DFT results

Task: estimate the r2SCAN result for the complex formed by S on the C site and vanadium on the Si site in 4H-carborundum (space group P63mc, #186) (energetically preferred configuration in each charge state) (remark: not checked against measurements).
Answer: V_rel (q = 0) 14.1 Å³, strain derivative of the formation energy in charge state 0 under tensile biaxial strain in the (001) plane -501 meV/%, strain sensitivity of the defect formation energy under [100] uniaxial tensile stress, signed minimum over orientations (q = 0) -207 meV/% and rate of change of the formation energy with uniaxial-stress tensile strain along [100], q = 0, highest value over orientations -197 meV/%

Q: What does r2SCAN give for the complex formed by a substitutional Bi impurity and a substitutional Te impurity in c-elemental silicon (energetically preferred configuration in each charge state)?
A: The V_rel (q = 0) is 25.6 Å³, the strain derivative of the formation energy in charge state 0 under tensile biaxial strain in the (001) plane is -196 meV/%, the strain sensitivity of the defect formation energy under [110] uniaxial tensile stress, signed minimum over orientations (q = 0) is -105 meV/% and the rate of change of the formation energy with uniaxial-stress tensile strain along [110], q = 0, highest value over orientations is -78 meV/%.

Q: What does DD-r2SCAN give for Y on Al's site next to Zn on Al's site in α-Al2O3 (space group R-3c) (in its lowest form at each charge) (remark: not checked against measurements)?
A: The Ω_rel for q = +1 with EF at the valence-band maximum is 19.5 Å³ and the trace of the relaxation volume tensor for q = +1, EF at the CBM is 27.6 Å³.

Q: What does DD-r2SCAN give for the complex formed by Hf on the Ge site and N on the O site in α-quartz germanium oxide (energetically preferred configuration in each charge state) (remark: the pair may not be bound; not checked against measurements)?
A: The V_rel (q = 0) is 19.2 Å³.

Task: estimate the r2SCAN result for the complex formed by Li on the Ga site and Li in an interstitial position in wurtzite gallium(III) nitride (energetically preferred configuration in each charge state) (remark: not checked against measurements).
Answer: Ω_rel for q = -1 with EF at the valence-band maximum 3.8 Å³, trace of the relaxation volume tensor for q = -1, EF at the CBM -1.9 Å³, dΔE_f/dε for (001) in-plane biaxial strain (positive in tension), q = -1, εF = 0 at the VBM -74 meV/%, strain sensitivity of the defect formation energy under [100] uniaxial tensile stress, signed minimum over orientations (q = -1, Fermi level at VBM) -34 meV/% and strain coefficient of the formation energy (tension positive) for uniaxial loading along [100] with free lateral relaxation, most positive over orientations, charge -1, Fermi level at EV -6 meV/%

Task: estimate the r2SCAN result for the complex formed by La on the Hf site and Y on the Hf site in hafnium dioxide (HfO2) (space group Pca21, #29) (energetically preferred configuration in each charge state) (remark: not checked against measurements).
Answer: V_rel (q = 0) 20.5 Å³, strain derivative of the formation energy in charge state 0 under tensile biaxial strain in the (001) plane -346 meV/% and slope of defect formation energy vs. axial tensile strain, uniaxial stress in the [100] direction, q = 0 -112 meV/%

Task: estimate the HSE06 result for B on Si's site next to N on O's site in alpha-quartz SiO2 (space group P3221) (in its lowest form at each charge) (remark: not checked against measurements).
Answer: Ω_rel for q = +1 with EF at the valence-band maximum -31.6 Å³ and trace of the relaxation volume tensor for q = +1, EF at the CBM -14.8 Å³

Q: What does DD-r2SCAN give for the complex formed by Li on the Al site and Li on the Al site in 2H-aluminium nitride (energetically preferred configuration in each charge state) (remark: the pair may not be bound; not checked against measurements)?
A: The Ω_rel for q = -3 with EF at the valence-band maximum is 8.2 Å³, the trace of the relaxation volume tensor for q = -3, EF at the CBM is -12.9 Å³, the dΔE_f/dε for (001) in-plane biaxial strain (positive in tension), q = -3, εF = 0 at the VBM is -557 meV/%, the strain sensitivity of the defect formation energy under [100] uniaxial tensile stress, signed minimum over orientations (q = -3, Fermi level at VBM) is -201 meV/% and the strain coefficient of the formation energy (tension positive) for uniaxial loading along [100] with free lateral relaxation, most positive over orientations, charge -3, Fermi level at EV is -197 meV/%.